First-principles data

Tricarbonyl(trimethylenemethane)ruthenium adsorbed on a full inhibitor layer of butanethiol (bound by BuSH → C4H9* + S* + ½ H2; 2.7 per nm²) on pristine W(110) (1.48 nm² cell) was studied in r²SCAN+rVV10, where its d(H_mol···S_inh), shortest equals 2.88 Å, its vertical position of the precursor's Ru atom relative to the topmost non-hydrogen atom of the unperturbed layer, positive above equals 1.9 Å and its net Bader charge of the adsorbed molecule equals -0.01 e.
The reaction SiMe2(nOct)(NMe2) → SiMe2(nOct)* + NMe2* (SiMe2(nOct)(NMe2) = (dimethylamino)dimethyl(octyl)silane) on a-Al2O3 slab with 7.2 surface OH per nm² (2.22 nm² cell, gas at 10 Pa) was studied in transition-state theory on r²SCAN+rVV10 (remark: this method missed its lab check on sticking probabilities; a lower path may exist; crowded by its periodic images; one patch of a glass that a learned potential made; other bonds change too; the product can fall back, so it assumes a further step that takes 1 s; the slab has a lower form; with estimated vibrations), where its log10 of the net rate per site in s⁻¹ at 150 °C, ignoring competing reactions equals -13.8, its log10 of the net rate per site in s⁻¹ at 250 °C, ignoring competing reactions equals -12.7, its log10 of the net rate per site in s⁻¹ at 350 °C, ignoring competing reactions equals -13.6 and its log10 of the net rate per site in s⁻¹ at 450 °C, ignoring competing reactions equals -14.3.
Within r2SCAN, an O atom (bonded to 1 Ga and 3 Zn; 3.85 Å from the defect) at interstitial H (charge -1; as H on metal; nearest metals Zn at 1.7 Å, Zn at 1.7 Å, Zn at 2.6 Å, Ga at 2.6 Å and Zn at 3.4 Å) in amorphous GaZnO_x (Ga/Zn = 1/2) (remark: such values missed their lab check; a learned potential made the glass; usually not the lowest form at this charge; the sign means little, as η is near 1) is found to have a C_Q (e²qQ/h) of ¹⁷O of 3.70 MHz and an asymmetry parameter η of the electric field gradient tensor of 1.
Within HSE06 on r²SCAN geometries, an O atom (bonded to 1 In and 2 Ga; 2.62 Å from the defect) at interstitial H (charge -1; as H on metal; nearest metals Ga at 1.7 Å, Ga at 1.8 Å, In at 2.7 Å, Zn at 3.0 Å and Ga at 3.3 Å) in In-Ga-Zn oxide (amorphous, 2:1:2 metal atomic ratio) (remark: such values missed their lab check; a learned potential made the glass; usually not the lowest form at this charge) is found to have a C_Q (e²qQ/h) of ¹⁷O of 4.66 MHz.
The band of the umbrella of CH3 bonded to N (mixed with the antisymmetric deformation of CH3 bonded to Si; 2 modes per cell) at the reacting site after the step N-H* + SiMe3(NMe2) → N-SiMe2(NMe2)* + CH4 on β-Si3N4(0001) with NH2 and NH coverages of 6.0 and 6.0 nm⁻² (1.5 nm² cell) was studied in PBEsol (remark: such values missed their lab check in r2SCAN+rVV10; the product may have lower forms), where its intensity-weighted mean harmonic frequency equals 1381 cm⁻¹.
one adsorbed Ir atom at a B-type step (triangular microfacet) of Ir(111) with an alternating Ir–Ag step edge was studied in PBEsol (remark: the same calculation in r2SCAN+rVV10 missed its lab check on barriers; the adatom is metastable, as it's lower once it enters or rearranges the surface; the added element's arrangement is assumed), where its Ed on the upper terrace (hop mechanism) equals 0.481 eV, its diffusion barrier for hopping along the lower step edge equals 0.680 eV, its barrier for adatom descent by rolling over the step edge, from the upper-edge site equals 1.699 eV, its ES barrier for descent by hopping, E_saddle(step) − E_saddle(terrace) equals 0.855 eV, its activation energy for step descent via the exchange mechanism, starting at the upper edge equals 0.569 eV and its Ehrlich–Schwöbel barrier via atomic exchange (saddle-point energy at the step minus that on the terrace) equals -0.275 eV.
A surface Ru atom (bonded to 9 Ru, and to Ge of the adsorbate; 1.2 Å below the adsorbate-free surface's top heavy atom) beside reacted GeCl4 (split into Cl2Ge (on O and Ru) and 2 × Cl (on Ru)) on 0.25 ML O(hcp)/Ru(0001)-(2×2) (coverage 0.99 per nm²) was studied in r²SCAN+rVV10 (remark: other products may be lower), where its length of the shortest ruthenium–ruthenium bond equals 2.54 Å, its length of the longest ruthenium–ruthenium bond equals 2.81 Å and its ruthenium–germanium bond distance to the adsorbate equals 2.39 Å.
Within harmonic transition-state theory on RPBE//rev-vdW-DF2, N,N'-dimethylacetamidinate (Me-amd) dissociation Al(Me-amd)(CH3)2* → Al(CH3)2* + Me-amd* on Al/Ni-terminated NiAl(110) (Me-amd: N,N'-dimethylacetamidinate) is found to have a lg(k_rev/s⁻¹) at 300 °C, site-normalised, unit coverages of 6.7 and a log10 of the probability of reaction per surface impingement from the gas at 300 °C of -14.4.
SiF2* on NiSi(010) (Ni/Si termination, cell with b < a < c) was studied in detailed balance with unit sticking on RPBE//rev-vdW-DF2 (remark: the same calculation in rev-vdW-DF2 missed its lab check on binding energies; some starts fell apart, so it may be short-lived), where its log₁₀ of the desorption rate coefficient in s⁻¹ at 200 °C equals -0.8, its log₁₀ of the desorption rate coefficient in s⁻¹ at 300 °C equals 2.3 and its log₁₀ of the desorption rate coefficient in s⁻¹ at 400 °C equals 4.4.
one chromium atom on an unsupported 1H-WS2 monolayer with two neighbouring sulfur vacancies on the upper side was studied in HSE06+rVV10 on r²SCAN+rVV10 geometries (remark: not checked against measurements; assumes that the spin changes freely), where its permeation barrier through the sheet from the upper side, relative to the adsorption site where the atom lands equals 4.50 eV and its energy barrier for penetration through the sheet from below, measured from the landing site equals 3.30 eV.
The reaction Hf-N + H2O → Hf-OH + H-N of one molecule with one Hf-N bond in amorphous Hf2Si2O5N2 (at one 2.17 Å bond picked as typical, with the attacked Hf bonded to 3 N and 5 O, and the leaving N to 1 Si and 3 Hf at angles of 90°, 109° and 125° to the bond) was studied in transition-state theory on r²SCAN+rVV10 (remark: not checked against measurements; a learned potential made the glass; other bonds change too; the search is unsure in glasses with a metal; the attacked bond doesn't fully break; a higher saddle may lie on the way; no tunnelling or back reaction), where its intrinsic rate constant at 400 °C with the molecule in place at the bond (log10 of the value in s⁻¹) equals 6.9, its log10 of the rate in s⁻¹, normalized per bond, at the equilibrium gas loading for 1 bar and 400 °C equals -0.1, its intrinsic rate constant at 900 °C with the molecule in place at the bond (log10 of the value in s⁻¹) equals 9.7 and its log10 of the rate in s⁻¹, normalized per bond, at the equilibrium gas loading for 1 bar and 900 °C equals 2.0.
Ta on Mo's site in 2H-MoS2 (space group P63/mmc) was studied in HSE06 (remark: spin-orbit coupling matters here, and is left out; may be too deep; less sure for a partly filled d or f shell; this method missed its lab check), where its (0/-) level relative to the valence band maximum equals 0.13 eV and its (0/-) level's depth below the conduction band minimum equals 1.32 eV.